Calculated properties

* CaLa2SbPo2 (space group P-3m1): phonons alone in r2SCAN, at 300 K r2SCAN electron mean free path at room temperature 10.1 nm
* titanium trialuminide (space group I4/mmm): phonons alone in r2SCAN, at 300 K r2SCAN electron mean free path at room temperature 16.7 nm
* Ti4N5 (space group I4/m): phonons alone in r2SCAN, at 300 K r2SCAN electron mean free path at room temperature 2.9 nm
* Li2Ni4AlSi (space group P4/mmm): phonons alone in r2SCAN, at 300 K r2SCAN electron mean free path at room temperature 16.1 nm
* Tc2MoZr (space group Fm-3m): phonons alone in r2SCAN, at 300 K r2SCAN electron mean free path at room temperature 20.5 nm
* Ti2GeSi3 (space group C2): phonons alone in r2SCAN, at 300 K r2SCAN electron mean free path at room temperature 11.2 nm
* Ti2P (space group P-62m): phonons alone in r2SCAN, at 300 K r2SCAN electron mean free path at room temperature 2.0 nm
* WBeB (space group P-6m2): phonons alone in r2SCAN, at 300 K r2SCAN electron mean free path at room temperature 11.6 nm
* rocksalt hafnium nitride (space group Fm-3m): phonons alone in r2SCAN, at 300 K r2SCAN electron mean free path at room temperature 4.4 nm
* TcZrSb (space group I4/mmm): phonons alone in r2SCAN, at 300 K r2SCAN electron mean free path at room temperature 3.5 nm
* BaRh2Al9 (space group P6/mmm): phonons alone in r2SCAN, at 300 K r2SCAN electron mean free path at room temperature 21.3 nm
* C15 Laves phase Pd2Ba: phonons alone in r2SCAN, at 300 K r2SCAN electron mean free path at room temperature 23.6 nm
* NaCl-type tin arsenide: phonons alone in r2SCAN, at 300 K r2SCAN electron mean free path at room temperature 10.4 nm
* SnAlCu3 (space group P-6m2): phonons alone in r2SCAN, at 300 K r2SCAN electron mean free path at room temperature 22.0 nm
* Pd2IrLi3 (space group P-6m2): phonons alone in r2SCAN, at 300 K r2SCAN electron mean free path at room temperature 23.8 nm
* Y2SiI (space group P6_3/mmc): phonons alone in r2SCAN, at 300 K r2SCAN electron mean free path at room temperature 6.6 nm
* SnInBa (space group P3m1): phonons alone in r2SCAN, at 300 K r2SCAN electron mean free path at room temperature 3.2 nm
* Rh4CaSr (space group F-43m): phonons alone in r2SCAN, at 300 K r2SCAN electron mean free path at room temperature 1.8 nm
* Pd3Be5 (space group P4/mmm): phonons alone in r2SCAN, at 300 K r2SCAN electron mean free path at room temperature 9.4 nm
* scandium monohydride (space group P-3m1): phonons alone in r2SCAN, at 300 K r2SCAN electron mean free path at room temperature 6.8 nm
* Y4As3Se (space group Pm-3m): phonons alone in r2SCAN, at 300 K r2SCAN electron mean free path at room temperature 14.3 nm
* Al2Zn2La (space group I4/mmm): phonons alone in r2SCAN, at 300 K r2SCAN electron mean free path at room temperature 13.5 nm
* AlGa2Zr (space group I4/mmm): phonons alone in r2SCAN, at 300 K r2SCAN electron mean free path at room temperature 17.7 nm
* LaB6 (space group Pm-3m): phonons alone in r2SCAN, at 300 K r2SCAN electron mean free path at room temperature 24.2 nm
* Tl2Pd (space group I4/mcm): phonons alone in r2SCAN, at 300 K r2SCAN electron mean free path at room temperature 6.0 nm
* Ga2Ni4La3 (space group C2/m): phonons alone in r2SCAN, at 300 K r2SCAN electron mean free path at room temperature 2.1 nm
* CaTaB4 (space group P6/mmm): phonons alone in r2SCAN, at 300 K r2SCAN electron mean free path at room temperature 8.3 nm
* ZnPt2Li (space group P4/mmm): phonons alone in r2SCAN, at 300 K r2SCAN electron mean free path at room temperature 20.0 nm
* Ag4Sc (space group I4/m): phonons alone in r2SCAN, at 300 K r2SCAN electron mean free path at room temperature 18.0 nm
* CaBaNa3N (space group P3m1): phonons alone in r2SCAN, at 300 K r2SCAN electron mean free path at room temperature 22.4 nm
* ScZrN2 (space group I41/amd): phonons alone in r2SCAN, at 300 K r2SCAN electron mean free path at room temperature 9.1 nm
* TaTc (space group Pm-3m): phonons alone in r2SCAN, at 300 K r2SCAN electron mean free path at room temperature 49.0 nm